{"formula": "Y3Au2Ga", "sg": "P4/mmm, #123", "xc": "rev-vdW-DF2", "density of states N(E) averaged over approximately E_F ± 0.2 eV [states/eV per atom]": 0.594}